DFT results

Within PET-OMat-S (machine-learned potential), trigonal CoNiPI [P3m1] is found to have a c<sub>11</sub> of 88.55 GPa, a c<sub>12</sub> of 45.68 GPa, a c<sub>13</sub> of 16.66 GPa, a c<sub>33</sub> of 25.34 GPa and a c<sub>44</sub> of -1.85 GPa.

Within PBE, tetragonal AlNbO<sub>4</sub> [P-4m2] (remark: doubtful: the cell is unstable against strain in DFT) is found to have a c<sub>11</sub> of 356.3 GPa, a c<sub>12</sub> of 254.1 GPa, a c<sub>13</sub> of 63.19 GPa, a c<sub>33</sub> of 247.0 GPa and a c<sub>44</sub> of -414.5 GPa.

Ni4AuCuSn2 [R-3m] was studied in PET-OMat-S (machine-learned potential), where its c<sub>11</sub> equals 228.2 GPa, its c<sub>12</sub> equals 119.9 GPa, its c<sub>13</sub> equals 99.80 GPa, its c<sub>33</sub> equals 228.4 GPa and its c<sub>44</sub> equals 23.93 GPa.

cubic AgCu<sub>2</sub>Sn [F-43m] was studied in PET-OMat-S (machine-learned potential), where its c<sub>11</sub> equals 81.92 GPa, its c<sub>12</sub> equals 100.6 GPa and its c<sub>44</sub> equals 22.18 GPa.

tetragonal La<sub>2</sub>Ti<sub>2</sub>O<sub>5</sub>Se [P4/mmm] was studied in MACE-MPA-0 (machine-learned potential), where its c<sub>11</sub> equals 266.1 GPa, its c<sub>12</sub> equals 134.6 GPa, its c<sub>13</sub> equals 50.25 GPa, its c<sub>33</sub> equals 143.4 GPa and its c<sub>44</sub> equals -8.20 GPa.

Mo [Fm-3m] was studied in PBEsol (remark: doubtful: the cell is unstable against strain in DFT), where its c<sub>11</sub> equals 128.5 GPa, its c<sub>12</sub> equals 322.4 GPa and its c<sub>44</sub> equals -2.49 GPa.

Within PET-OMat-S (machine-learned potential), hexagonal Cu<sub>2</sub>SnPd [P-6m2] is found to have a c<sub>11</sub> of 97.41 GPa, a c<sub>12</sub> of 128.1 GPa, a c<sub>13</sub> of 81.72 GPa, a c<sub>33</sub> of 148.1 GPa and a c<sub>44</sub> of 28.41 GPa.

tetragonal TiO<sub>2</sub> [P4<sub>2</sub>/nmc] was studied in PBE (remark: doubtful: the cell is unstable against strain in DFT), where its c<sub>11</sub> equals 204.2 GPa, its c<sub>12</sub> equals 356.0 GPa, its c<sub>13</sub> equals 55.38 GPa, its c<sub>33</sub> equals 117.1 GPa and its c<sub>44</sub> equals -136.1 GPa.

Within SevenNet-l3i5 (machine-learned potential), tetragonal RuPt<sub>2</sub>Ni<sub>3</sub>Si<sub>6</sub> [P4mm] (remark: doubtful: it relaxed to a cell whose proportions differ from the given one's by over 8%) is found to have a c<sub>11</sub> of 160.4 GPa, a c<sub>12</sub> of 178.9 GPa, a c<sub>13</sub> of 82.09 GPa, a c<sub>33</sub> of 173.9 GPa and a c<sub>44</sub> of 40.55 GPa.

LaScO3 [P3m1] was studied in MACE-MPA-0 (machine-learned potential) (remark: doubtful: the cell is unstable against strain in DFT), where its c<sub>11</sub> equals 152.1 GPa, its c<sub>12</sub> equals 132.7 GPa, its c<sub>13</sub> equals 61.96 GPa, its c<sub>33</sub> equals 117.4 GPa and its c<sub>44</sub> equals 45.22 GPa.

Within PET-MAD-S 1.6 (machine-learned potential), NaCl-type MoN (remark: doubtful: the cell is unstable against strain in DFT) is found to have a c<sub>11</sub> of 516.5 GPa, a c<sub>12</sub> of 156.0 GPa and a c<sub>44</sub> of -53.47 GPa.

hexagonal Cs<sub>2</sub>Cd<sub>3</sub>As<sub>2</sub>Se [P6/mmm] was studied in PET-OMat-S+D3(BJ) (machine-learned potential) (remark: doubtful: the cell is unstable against strain in DFT), where its c<sub>11</sub> equals 15.97 GPa, its c<sub>12</sub> equals 19.84 GPa, its c<sub>13</sub> equals 10.45 GPa, its c<sub>33</sub> equals 25.38 GPa and its c<sub>44</sub> equals 16.68 GPa.

Within PET-OMat-S (machine-learned potential), tetragonal RuRhAg<sub>2</sub> [P4/mmm] is found to have a c<sub>11</sub> of 243.0 GPa, a c<sub>12</sub> of 17.49 GPa, a c<sub>13</sub> of 103.1 GPa, a c<sub>33</sub> of 197.1 GPa and a c<sub>44</sub> of 77.50 GPa.

Within PET-MAD-S 1.6 (machine-learned potential), trigonal SnPb<sub>5</sub>C<sub>4</sub>Ge<sub>2</sub> [P3m1] is found to have a c<sub>11</sub> of 84.87 GPa, a c<sub>12</sub> of 32.26 GPa, a c<sub>13</sub> of 11.54 GPa, a c<sub>33</sub> of 55.44 GPa and a c<sub>44</sub> of -22.55 GPa.

AlInCs₂Cl₆ [#225] (on the lattice of Cs2InAlBr6) was studied in PBEsol, where its c<sub>11</sub> equals 17.21 GPa, its c<sub>12</sub> equals 4.30 GPa and its c<sub>44</sub> equals -2.48 GPa.

Within MACE-MPA-0 (machine-learned potential), YGaInN3 [P3m1] is found to have a c<sub>11</sub> of 234.6 GPa, a c<sub>12</sub> of 127.5 GPa, a c<sub>13</sub> of 83.04 GPa, a c<sub>33</sub> of 271.4 GPa and a c<sub>44</sub> of -45.21 GPa.